Calculated properties

Ca4Al2Sn5 (P2/m) by DFT (r2SCAN) -> wavelength at the reflectance minimum 480 nm, R at the reflectance dip 48 %
Zr6MoIn5 (P2/m) by DFT (r2SCAN) -> V_zz(Mo) -1.93 ×10²¹ V/m², EFG asymmetry parameter η at the Mo site 0.03, magnitude of the Mo quadrupole coupling constant 1.03 MHz, Mo NQR frequency ν_NQR (highest line) 0.308 MHz
Ba2Rh2Zn (Immm) by DFT (r2SCAN) -> Re(ε) at 633 nm 1.2, imaginary part of the relative permittivity at 633 nm 15
La3AuC (C2/m) by DFT (r2SCAN) -> per-atom electron population of the occupied La(5d) states 2.1, per-atom electron population of the occupied La(4f) states 0.2, E_F-referenced center of mass of the occupied La 4f partial DOS -1.67 eV, per-atom electron population of the occupied Au(5d) states 9.5, E_F-referenced center of mass of the occupied Au 5d partial DOS -4.88 eV, per-atom electron population of the occupied C(2p) states 3.1
SrS3O9 (P2_1) by DFT (r2SCAN) -> distance between the nearest sulfur and oxygen atoms 1.44 Å, distance between the nearest strontium and oxygen atoms 2.56 Å
Ti6ON2 (P-31m) by DFT (r2SCAN) -> R at λ = 450 nm 46 %, R at λ = 550 nm 51 %, R at λ = 633 nm 52 %, R at λ = 650 nm 52 %
Sc2ZnB6 (Pbam) by DFT (r2SCAN) -> mean Bader charge on scandium atoms 1.64 e, mean Bader charge on zinc atoms 0.57 e, mean Bader charge on boron atoms -0.64 e
Bi2TeSe2 (Immm) by r²SCAN+rVV10 -> Te 5p-band center vs. VBM (occupied states) -1.53 eV, per-atom electron population of the occupied Se(4p) states 4.5, Se 4p-band center vs. VBM (occupied states) -2.43 eV
MgSnBi2 (I-42d) by r²SCAN+rVV10 -> distance between the nearest magnesium and bismuth atoms 2.87 Å, distance between the nearest tin and bismuth atoms 2.91 Å
Rb2ThBr4Cl2 (C2/m) by r²SCAN+rVV10 -> V_zz(Cl) -1.02 ×10²¹ V/m², EFG asymmetry parameter η at the Cl site 0.44, magnitude of the Cl quadrupole coupling constant 2.02 MHz, Cl NQR frequency ν_NQR (highest line) 1.04 MHz
Sr3Ir2Ge4 (C2/m) by DFT (r2SCAN) -> bare plasma frequency ω_pl 3.41 eV, √⟨v_F²⟩ 5.24 ×10⁵ m/s, ρ_0λ product 24.6 ×10⁻¹⁶ Ω m², lowest Drude plasma frequency 1.19 eV, ħω_p (max) 4.76 eV, ρ × λ (best axis) 14.0 ×10⁻¹⁶ Ω m²
BaRh2Ge4S6 (Pbca) by DFT (r2SCAN) -> V_zz(Ba) -3.37 ×10²¹ V/m², EFG asymmetry parameter η at the Ba site 0.36, magnitude of the Ba quadrupole coupling constant 19.2 MHz, Ba NQR frequency ν_NQR (highest line) 9.83 MHz, V_zz(Rh) 2.75 ×10²¹ V/m², EFG asymmetry parameter η at the Rh site 0.89
SiBPN4 (R3) by DFT (r2SCAN) -> electron density-of-states effective mass 6.0 mₑ, conduction-band effective DOS at 300 K 3.7e+20 cm⁻³, spacing of the two lowest CBs 1.50 eV, hole effective mass 1.3 mₑ, density of states effective mass of holes 2.1 mₑ, effective density of states in the valence band at 300 K 7.7e+19 cm⁻³
ScMo4 (I4/m) by DFT (r2SCAN) -> scandium 3d density of states at the Fermi energy per eV per scandium atom 0.71, molybdenum 4d density of states at the Fermi energy per eV per molybdenum atom 0.69
MnPu2N2Te2 (C2/m) by DFT (r2SCAN) -> density of electronic states at ε_F 0.34 per eV per atom
UHTeI (R3m) by r²SCAN+rVV10 -> average Bader volume of U 20.1 Å³, average Bader volume of H 6.8 Å³, average Bader volume of Te 38.8 Å³, average Bader volume of I 38.4 Å³
Ti2VPdN (P4/mmm) by DFT (r2SCAN) -> bulk modulus K 198 GPa
ZnInVCl6 (C2) by hybrid DFT (HSE06) -> calculated direct gap E_g^dir 1.73 eV
CaTe2O5 (Pbcn) by DFT (r2SCAN) -> valence-band separation E_v1 − E_v2 0.00 eV
KAlP (C2/m) by DFT (r2SCAN) -> electron band mass 0.53 mₑ
Ca2GaGe3 (Cm) by DFT (r2SCAN) -> absorptive part ε_2 of the interband dielectric function averaged from 800 to 2500 nm 30
Ti6CBi (R-3m) by DFT (r2SCAN) -> distance between the nearest titanium and carbon atoms 2.08 Å, distance between the nearest titanium and bismuth atoms 2.90 Å
LaPd12 (I4/mmm) by DFT (r2SCAN) -> width of the photon-energy range with hyperbolic dispersion 0.00 eV, absorptive part ε_2 of the interband dielectric function averaged from 800 to 2500 nm 49
C4H6AgN3O5 (Pnma) by hybrid DFT (HSE06) -> calculated direct gap E_g^dir 4.22 eV, calculated electronic band gap E_g with SOC included 4.17 eV
Sc2Fe3Si (Amm2) by DFT (r2SCAN) -> μ_0M 0.69 T, spin polarisation at the Fermi level -21 %
CsRbAu2 (Amm2) by r²SCAN shifted to the HSE06 gap -> a-axis refractive index at 589 nm 3.28, RI at 589 nm (along b) 2.67, n (E ∥ c, λ = 589 nm) 2.53
Hf3AgN (Cmcm) by DFT (r2SCAN) -> ε_2^inter(3 eV) 9.8, ε_2^inter(5 eV) 6.6
NiCu2Au (I4/mmm) by DFT (r2SCAN) -> Re(ε) at 633 nm -10, imaginary part of the relative permittivity at 633 nm 22
GdNpO4 (P4/mmm) by DFT (r2SCAN) -> second-order elastic constant C11 321 GPa, second-order elastic constant C12 196 GPa, second-order elastic constant C13 104 GPa, second-order elastic constant C33 383 GPa, second-order elastic constant C44 48.0 GPa, second-order elastic constant C66 142 GPa
SrZnSn (P6_3/mmc) by DFT (r2SCAN) -> wavelength at the reflectance minimum 440 nm, R at the reflectance dip 36 %
Na3CeNp2N6 (C2/m) by DFT (r2SCAN) -> bare plasma frequency ω_pl 1.30 eV, √⟨v_F²⟩ 3.36 ×10⁵ m/s, ρ_0λ product 97.7 ×10⁻¹⁶ Ω m², lowest Drude plasma frequency 0.02 eV, ħω_p (max) 2.25 eV, ρ × λ (best axis) 32.6 ×10⁻¹⁶ Ω m²
Wadsley–Roth Nb9O21(PO4) (I-4) by hybrid DFT (HSE06) -> calculated direct gap E_g^dir 3.88 eV, calculated electronic band gap E_g with SOC included 3.69 eV